At the ωB97M-V//ωB97X-D3(BJ) level, the gas-phase dissociation Se(OMe)2⁺ → Se(OMe)⁺ + OCH3 (remark: not checked against measurements) shows a reaction energy for dissociation at 0 K of 2.87 eV.

According to DD-PBE0, H interstitial in low-density amorphous InGaZnO4 (4.75 g/cm³) (168-atom sample no. 4, Fermi level at the conduction band minimum, against ½H2) (remark: a learned potential made the glass; not checked against measurements) has a formation energy of the energetically most favourable site, charge +1 of -0.41 eV, an E_form at the most stable site (q = -1, hydride only for q = -1) of -0.76 eV and an energy of formation at the most favourable site as a hydroxyl group with two neighbouring trapped electrons (charge -1) of -1.11 eV.

According to HSE06 + transition-state theory with r²SCAN prefactors, interstitial H in amorphous In-Zn oxide (In:Zn = 2:1) (168-atom sample no. 7) (remark: a learned potential made the glass; the activation energy is too high, to judge by measurements) has a log D (base 10, D in cm²/s) for the +1 charge state at 100 °C of -18.1, a log D (base 10, D in cm²/s) for the +1 charge state at 200 °C of -14.6, a log D (base 10, D in cm²/s) for the +1 charge state at 300 °C of -12.4 and a log D (base 10, D in cm²/s) for the +1 charge state at 400 °C of -10.8.

According to B2GP-PLYP-D3(BJ)//ωB97X-D3(BJ), the gas-phase ion-pair formation e⁻ + W(CO)5(OH2) → W(CO)4(OH2)⁻ + CO⁺ + e⁻ (remark: not checked against measurements) has a thermochemical threshold Eth(0 K) of 14.53 eV.

According to r²SCAN with semicore states, an O atom (bonded to 3 Ga at 1.87 to 1.89 Å) in amorphous Ga-Zn-O with Ga:Zn = 5:1 (defect-free, quenched sample 1) (remark: such values missed their lab check; a learned potential made the glass) has a C_Q (e²qQ/h) of ¹⁷O of 6.34 MHz.

According to harmonic transition-state theory on r²SCAN+rVV10//rev-vdW-DF2, the surface step AlCl* + H* → Al* + HCl* on the Al/Co-terminated CoAl(110) surface (remark: the same calculation in rev-vdW-DF2 missed its lab check on barriers; no saddle was found on the path; the slab's lower magnetic state isn't used) has a log10 of the forward rate coefficient in s⁻¹ per surface site at 200 °C, for unit coverages of the reactants of -16.2, a log10 of the forward rate coefficient in s⁻¹ per surface site at 300 °C, for unit coverages of the reactants of -10.8 and a log10 of the forward rate coefficient in s⁻¹ per surface site at 400 °C, for unit coverages of the reactants of -7.0.

According to optB88-vdW//rev-vdW-DF2, RuO2 adsorbed on Ru(0001) with an Si precoverage of 15.7 nm⁻² (1.02 nm² cell) (remark: the same calculation in rev-vdW-DF2 missed its lab check on clean surfaces; the layer is metastable) has an adsorption energy E_ads (negative = bound) of -6.35 eV and an E_ads − E_ads(clean surface), positive if weaker of -1.39 eV.

According to LAK ΔSCF on r²SCAN geometries, a Ga atom (with a share of the trapped electrons; neighbours O at 1.85, 1.85 and 1.86 Å; nearest metal In at 2.67 Å; 1.6 Å from the defect) at an O vacancy (charge 0; the missing O was bonded to 2 In, 1 Ga and 1 Zn; nearest metals In at 1.4 Å, Ga at 1.6 Å, In at 2.5 Å, Zn at 2.6 Å and Ga at 3.7 Å) in amorphous In-Ga-Zn oxide (In:Ga:Zn = 1:3:2) (remark: not checked against measurements; a learned potential made the glass) has a Ga 2p core-level binding energy shift relative to the Ga average in the defect-free film of -0.56 eV.